Ir(CH2CHCH2)(CO)3* → Ir(CH2CHCH)(CO)3* + H* on Ir(111) precovered with 7.4 O/nm², periodic surface cell of 1.61 square nanometres; harmonic transition-state theory on r2SCAN+rVV10//rev-vdW-DF2 (remark: the same calculation in rev-vdW-DF2 missed its lab check on clean surfaces' barriers; a ligand is bound by another atom than usual; an adsorbed state may be short-lived; the barrier may be far too high, as the path may not begin at the reactant's lowest pose; may be too fast, as any rise to the separated fragments isn't counted); log10 kf(200 °C) in s⁻¹: 2.0; log10 kf(300 °C) in s⁻¹: 4.0; log10 kf(400 °C) in s⁻¹: 5.4